Simulation summary

With DFT-PBEsol, we obtain for CaS3SrZn in Cmcm a volume per atom of 22 Å³/atom.
Calculations on Al4CuPdSc2 in Amm2 with OFR2 yield a density of states within about 0.2 eV of the Fermi energy of 0.309 states/eV per atom.
Calculations on the (11-20) surface of KMnSbI6 in P312 (3.8 Å film) with DFT-r2SCAN (remark: doubtful: a label or description may not fit the structure that was computed) yield an E_vac − E_CBM of 4.6 eV.
With DFT-r2SCAN, we obtain for Br2ClHK4 in P2/m (remark: doubtful) an electron effective mass of 0.82 m0.
Calculations on a (100) slab of Ag8Al in I4/mmm (film thickness 8.5 Å) with DFT-r2SCAN yield a calculated electronic band gap of 0.0 eV.
With DFT-r2SCAN, we obtain for the Sc_Ta defect (next to 6 Nb and 2 Ta) in ordered Ta0.1875Nb0.8125 in Amm2 (1 out of 6) a density of states within about 0.4 eV of the Fermi energy of 1.352 states/eV per atom.
Calculations on the V_Al[0] defect in AlMoPd6 in P4/mmm (calculated in a cell of 32 atoms) with DFT-HSE06 yield a density of states within about 0.4 eV of the Fermi energy of 0.334 states/eV per atom, a spin polarisation of the electronic states near the Fermi level of 33.78 %, a total spin magnetic moment of the cell of 4.095 μB and a largest local spin magnetic moment μ_spin of 1.072 μB.
With DFT-r2SCAN, we obtain for a (110) slab of Co4Cr in I4/m (film thickness 7.7 Å) a magnetization M of 1.9 μB per atom.
Calculations on AlGa3SeTe5 in Cm with PET-OMAD-S (machine-learned potential) yield a lowest zone-center optical phonon frequency (negative if imaginary) of 33.10 cm⁻¹.
With DFT-r2SCAN, we obtain for CuIr3Zn4 in I4/mmm a unit-cell edge length a of 4.228 angstrom and a cell parameter along the c axis of 11.91 angstrom.
With DFT-r2SCAN, we obtain for the Ni_Au[0] defect in AuNi3O in Pm-3m (calculated in a cell of 35 atoms) a density of states within about 0.4 eV of the Fermi energy of 0.904 states/eV per atom, a spin polarisation of the electronic states near the Fermi level of -16.41 %, a total spin magnetic moment of the cell of 3.162 μB and a largest local spin magnetic moment μ_spin of 0.975 μB.
With DFT (LDA), we obtain for a (11-20) slab of Pt2SnU in P63/mmc (film thickness 10.3 Å) (remark: doubtful: it includes the strain energy of another functional's geometry) a specific surface energy of 1.6 J m-2.
With DFT-r2SCAN, we obtain for the Cu_Ge defect in tungsten digermanide in I4/mmm (1 out of 18) a density of states within about 0.4 eV of the Fermi energy of 0.298 states/eV per atom.
With PET-MAD-S 1.6 (machine-learned potential), we obtain for Ti substituting for Hf in HfSb2 in I4/mcm (1 in 8) a substitution energy of 0.2 eV.
Calculations on the V_Cu[0] defect (site 2 of 2) in kesterite-type CZTS (32-atom cell, μi = μi(pure element)) with PET-OMat-S (machine-learned potential) yield a formation energy E_f of 0.6 eV.
Calculations on a two-dimensional (2D) nanosheet of HfPtSe6Sn in Cm (layer number N = 1) with HSE06+D3 yield a cleavage energy Ecl of 0.3 J m-2.